DFT results

When Eu4In2N in I4_1/amd is calculated with r2SCAN, the bulk modulus K is 43 GPa. When CaCuPd (010) in Pnma (sites: 2) is calculated with RPA, on RPBE's structures, the CO adsorption energy E_ads calculated within the random-phase approximation (RPA) is -0.95 eV. We ran r2SCAN on OSi2Ti6 in P-62m and found that its volume is 14.2 Å3/atom. When O9Te4 in R-3 is calculated with the study of doping limits (r2SCAN+rVV10, against HSE06's band edges), the n-type Fermi-level limit below EC is 0.48 eV and the Fermi-level limit for hole doping, measured upward from the top of the valence band is 1.02 eV.